Calculated properties

Calculations on triclinic CuSeO$_4$ (cupric selenate) (P-1) with r2SCAN shifted to the HSE06 gap yield a refractive index in the long-wavelength limit of 1.79, a high-frequency dielectric constant ε$_∞$ of 3.20, a refractive index n (λ = 589 nm) of 1.82, a long-wavelength refractive-index anisotropy of 0.122, a Δn(589 nm) of 0.146 and an Abbe no. of 29.

Calculations on luzonite-type InGa$_3$P$_4$ with r2SCAN shifted to the HSE06 gap yield a refractive index in the long-wavelength limit of 2.99, a high-frequency dielectric constant ε$_∞$ of 8.93, a refractive index n (λ = 589 nm) of 3.36, an E$_{onset}$ (direct absorption, α = 1/μm) of 2.11 eV, a calculated onset energy in excess of the band gap E$_g$ of 0.06 eV and an E$_{onset}$ (direct absorption, α = 10/μm) of 3.12 eV.

With r2SCAN shifted to the HSE06 gap, we obtain for orthorhombic cesium sodium lead oxide (CsNaPbO$_3$) (Cmcm) a refractive index in the long-wavelength limit of 1.92, a high-frequency dielectric constant ε$_∞$ of 3.69, a refractive index n (λ = 589 nm) of 2.01, a long-wavelength refractive-index anisotropy of 0.059, a Δn(589 nm) of 0.076 and an E$_{onset}$ (direct absorption, α = 1/μm) of 2.64 eV.

Calculations on tetragonal potassium sodium manganese fluoride (K$_2$NaMnF$_6$) (I4/mmm) with r2SCAN+U shifted to the HSE06 gap yield a refractive index in the long-wavelength limit of 1.45, a high-frequency dielectric constant ε$_∞$ of 2.10, a refractive index n (λ = 589 nm) of 1.46, a long-wavelength refractive-index anisotropy of 0.052, a Δn(589 nm) of 0.055 and an Abbe no. of 59.